Calculated properties

We ran r²SCAN on HSE06 geometries on a pair made of an O-for-As substitution and an As antisite on the Ga site in GaAs (charge 0, spin 1/2, about C3v symmetry, nucleus: As with 3 Ga at 2.45 to 2.48 Å and 1 As at 2.49 Å, 2.49 Å from the atom with the most spin, mean of 3 alike) (remark: this charge is never the stable one; the cell is far too small for this state; the isotropic part lacks core polarization; in a test radical the isotropic part was over 25% off the all-electron value) and found that its A_iso(⁷⁵As) is 123 MHz and its axial component T of the As-75 hyperfine tensor (A∥ = a_iso + 2T) is 6.84 MHz.
When As on Si's site next to S on O's site in alpha-quartz SiO2 (P3221) (charge 0, spin 1/2, about C1 symmetry, nucleus: As with 3 O at 1.75 to 1.79 Å and 1 S at 2.34 Å, part of the defect, 2.34 Å from the atom with the most spin) is calculated with r²SCAN on HSE06 geometries (remark: the isotropic part lacks core polarization; in a test radical the isotropic part was over 25% off the all-electron value), the A_iso(⁷⁵As) is 3314 MHz and the axial component T of the As-75 hyperfine tensor (A∥ = a_iso + 2T) is 62.6 MHz.
We ran DD-PBE0 on HSE06 geometries on a pair made of a Ca-for-Ga substitution and an As-for-N substitution in GaN (charge 0, spin 1/2, about C3v symmetry, nucleus: As with 3 Ga at 2.28 Å and 1 Ca at 2.63 Å, part of the defect and with the most spin) (remark: the isotropic part lacks core polarization) and found that its A_iso(⁷⁵As) is -19.9 MHz and its axial component T of the As-75 hyperfine tensor (A∥ = a_iso + 2T) is 229 MHz.